Computed values

Rb3NpPu3Te8 (R-3m) by r2SCAN+rVV10 → electrons per atom (filled shells, Rb 4p) 6.0, band centre from the valence band top (filled shells, Rb 4p) -11.23 eV, electrons per atom (filled shells, Np 6d) 2.3, electrons per atom (filled shells, Np 5f) 4.0, band centre from the valence band top (filled shells, Np 5f) -1.12 eV, electrons per atom (filled shells, Pu 6d) 2.1
GeTaTe6 (C2/m) by r2SCAN+rVV10 → electrons per atom (filled shells, Ge 4s) 1.6, band centre from the Fermi level (filled shells, Ge 4s) -8.65 eV, electrons per atom (filled shells, Ge 4p) 2.4, electrons per atom (filled shells, Ta 5d) 4.0, band centre from the Fermi level (filled shells, Ta 5d) -3.28 eV, electrons per atom (filled shells, Te 5s) 1.9
TlInHfF6 (P4_2nm, no. 102) by r²SCAN → electrons per atom (filled shells, Tl 6s) 1.9, band centre from the valence band top (filled shells, Tl 6s) -2.91 eV, electrons per atom (filled shells, Tl 6p) 0.4, band centre from the valence band top (filled shells, Tl 6p) -3.69 eV, electrons per atom (filled shells, In 5s) 1.8, band centre from the valence band top (filled shells, In 5s) -0.83 eV
Tl2HfO3 (P2_1/m, no. 11) by r2SCAN+rVV10 → electrons per atom (filled shells, Tl 6s) 1.6, band centre from the valence band top (filled shells, Tl 6s) -3.55 eV, electrons per atom (filled shells, Tl 6p) 0.8, band centre from the valence band top (filled shells, Tl 6p) -3.21 eV, electrons per atom (filled shells, Hf 5d) 1.7, band centre from the valence band top (filled shells, Hf 5d) -3.54 eV